| Crystal | System | Method | ²⁷Al quadrupolar coupling constant [MHz] | η_EFG | Site spin magnetisation (Voronoi-cell integration) [electrons] | Local s-channel spin population (PAW-sphere projection) [electrons] | net p-electron spin within the atom's projector augmented-wave sphere [electrons] | Nd↑ − Nd↓ in the atom's PAW sphere [electrons] |
|---|---|---|---|---|---|---|---|---|
| 2H-AlN | aluminum-site technetium, charge -2, spin 2, about Cs symmetry, nucleus: Al with 4 N at 1.81 to 1.90 Å, 3.24 Å from the atom with the most spin | HSE06 hybrid DFT | -5.21 | 0.22 | 0.015 | 0.002 | 0.003 | 0.004 |